Crystal; Case; Method; Remark; Result
amorphous HfO2 with 6.7 OH per 100 Å² of surface; "reaction HfCl4 → HfCl3* + Cl* at a full inhibitor layer of (dimethylamino)trimethylsilane (bound by SiMe3(NMe2) + H* → SiC3H9* + C2H7N; 2.5 per nm²), less one molecule per cell,, 1.19 nm² slab cell, gas phase at 10 Pa"; transition-state theory on HSE06-D3(BJ)//r2SCAN+rVV10; "not checked against measurements; an unconfirmed saddle; in the adsorbed product the ligand only bridges to the surface; one patch of a glass that a learned potential made; the product can fall back, so it assumes a further step that takes 1 s; with estimated vibrations"; "log10 of the site-normalized net reaction rate in s⁻¹ at 150 °C, with competing channels neglected -4.0; log10 of the site-normalized net reaction rate in s⁻¹ at 250 °C, with competing channels neglected -3.0; log10 of the site-normalized net reaction rate in s⁻¹ at 350 °C, with competing channels neglected -2.4"
amorphous In-Ga-Zn oxide (In:Ga:Zn = 1:3:6); "O atom (of a hydroxyl; neighbours Ga at 1.86 Å (which has 4 O), Zn at 1.91 Å (4 O); H at 1.005 Å; 1.0 Å from the defect) at interstitial H (charge +1; as a hydroxyl; nearest metals Zn at 2.4 Å, Ga at 2.5 Å, Zn at 2.6 Å, Zn at 2.8 Å and Zn at 2.9 Å)"; r²SCAN; "not checked against measurements; a learned potential made the glass; without the cell's charged background, about 0.2 eV higher per unit of positive charge; with the core hole its sign may differ"; "O 1s binding energy shift in the initial-state approximation, relative to the O mean in the pristine film 0.73 eV; initial-state O 1s core-level shift (CLS) from the same atom's binding energy in the pristine structure 1.08 eV"
bare W(110) vs. monoclinic ZrO2(-111) hydroxylated to 4.5 nm⁻² bridging OH; "initial uptake of tetrakis(dimethylamido)hafnium after the inhibitor trimethoxy(propyl)silane (100 Pa; a full layer wherever it stays), gas-phase precursor at a pressure of 10 Pa"; transition-state theory on rev-vdW-DF2//r2SCAN+rVV10 (no better than guessing on published processes); "this method missed its lab check on sticking probabilities; first steps on ideal surfaces, not a film's selectivity; this approach missed its lab check on selectivity; uptake on ZrO2 may be too low"; log10 of the W(110)/ZrO2 uptake rate ratio at 150 °C 35.3
reactant complex of the gas-phase oxidative addition Ru(acac)2(CO) + HCl → RuH(acac)2Cl(CO); "singlet; acac: acetylacetonate"; ωB97X-D3(BJ); -; "S_rel (298 K, 1 bar, separated reactants as zero) -128.6 J/(mol K); sum of Hirshfeld charges on the atoms of the first reactant -0.18 e"
short-circuited TiC(111)/Pca2_1-Hf0.5Zr0.5O2(001)/TiC(111) heterostructure with each electrode terminated by its Ti plane; 8-cation-layer ordered-alloy film, NaCl-type TiC coherently strained to it, single domain, atomically abrupt interfaces, cubic fluorite as the polarization reference; TASK on r2SCAN+rVV10 geometries; "the same calculation in HSE06 missed its lab check; the film became distorted at an interface"; "electron barrier height for polarization directed away from the interface 0.92 eV; φ_Bn at the interface where P points from the film into the electrode 0.53 eV; hole barrier height for polarization directed away from the interface 4.39 eV; hole injection barrier at the electrode to which the polarization points 4.78 eV"
the gas-phase dissociative ionization e⁻ + IrCp(CO)(PF3) → IrCp(CO)⁺ + PF3 + 2 e⁻; -; r2SCAN-D4//ωB97X-D3(BJ); not checked against measurements; thermochemical threshold at 0 K 10.08 eV
amorphous GeO2; reaction Ge-O + H2O → Ge-OH + H-O of one molecule with one Ge-O bond, at one 1.75 Å bond picked as typical, with the attacked Ge bonded to 4 O, and the leaving O to 2 Ge at an angle of 132° to the bond; rev-vdW-DF2 on r2SCAN+rVV10 geometries; "barely checked against measurements; a learned potential made the glass; probably about 0.2 eV too low, to judge by coupled cluster on molecules; the attacked bond doesn't fully break"; E_TS (vs. free gas + empty glass) 0.73 eV
reduced-density amorphous InGaZnO4 (ρ = 5.24 g cm⁻³); "Ga atom (bonded to 4 O; 3.83 Å from the defect) at an O vacancy holding one H (charge -1; as H on metal; the missing O was bonded to 1 In, 1 Ga and 1 Zn; nearest metals Ga at 1.8 Å, Zn at 2.1 Å, In at 2.3 Å, Zn at 2.9 Å and Zn at 3.2 Å)"; r²SCAN; "not checked against measurements; a learned potential made the glass; it may ionize in a larger cell; metals trap two of the electrons, and in HSE06 such forms are almost never as stable as charge +1; without the cell's charged background, about 0.2 eV higher per unit of positive charge; with the core hole its sign may differ"; "Ga 1s binding energy shift in the initial-state approximation, relative to the Ga mean in the pristine film -0.06 eV; initial-state Ga 1s core-level shift (CLS) from the same atom's binding energy in the pristine structure 0.10 eV"
amorphous In-Ga-Zn-O (In:Ga:Zn = 5:1:6); "O atom (bonded to 2 In and 2 Zn; 3.17 Å from the defect) at interstitial H (charge -1; as H on metal; nearest metals Zn at 1.7 Å, Zn at 1.7 Å, Ga at 2.8 Å, Zn at 3.0 Å and In at 3.1 Å)"; r²SCAN; "such values missed their lab check; a learned potential made the glass; usually not the lowest form at this charge; the sign means little, as η is near 1"; "¹⁷O quadrupolar coupling constant C_Q 2.32 MHz; EFG asymmetry parameter η 0.93"
gas-phase dissociative ionization e⁻ + ZnCl(NMe2) → ZnCl + NMe2⁺ + 2 e⁻; -; CCSD(T)//ωB97X-D3(BJ); "not checked against measurements; a ground state's spin is unsure; the ion is taken intact, though it has a lower isomer"; thermochemical threshold at 0 K 12.03 eV
hafnium-doped zinc blende AlN, 12.5% of cation sites, with vacancy compensation on 4.17% of cation sites; stress-free, Al40Hf6N48 SQS supercell, one configuration; r2SCAN+rVV10; -; "Q_Bader(Hf), mean 2.36 e; Q_Bader(Al), mean 2.49 e; Q_Bader(N), mean -2.37 e"
oxidative addition reaction IrCl3 + SiH4 → IrH(SiH3)Cl3 in the gas phase; -; r2SCAN-D4//ωB97X-D3(BJ); "the same calculation in ωB97M-V missed its lab check on transition metals' reaction enthalpies; a ground state's spin is unsure; a species has a lower, rearranged form; strong spin-orbit coupling is left out"; enthalpy of reaction at 298 K -100.8 kJ mol⁻¹
gaseous SnCl3(StBu); name: (tert-butanethiolato)trichlorotin; r2SCAN-D4//ωB97X-D3(BJ); not checked against measurements; "ionization energy without geometry relaxation 9.31 eV; adiabatic ionization energy (AIE) 8.91 eV; vertical electron affinity (VEA) 0.92 eV; electron affinity E(optimized neutral) − E(optimized anion) 2.17 eV; negative-ion vertical detachment energy 3.27 eV"
InFCl⁻ formation by electron attachment to gas-phase InF2Cl with loss of a neutral fluorine atom; -; PBE0-D3(BJ)//ωB97X-D3(BJ); not checked against measurements; thermochemical threshold at 0 K 1.10 eV
the gas-phase dissociative electron attachment e⁻ + CHF2CH2 → CHF2 + CH2⁻; parent molecule: 2,2-difluoroethyl radical; PBE0-D3(BJ)//ωB97X-D3(BJ); not checked against measurements; thermochemical threshold at 0 K 3.76 eV
the gas-phase dissociative electron attachment e⁻ + RuMeF3 → RuF3⁻ + CH3; -; r2SCAN-D4//ωB97X-D3(BJ); "not checked against measurements; a ground state's spin is unsure"; thermochemical threshold at 0 K -0.53 eV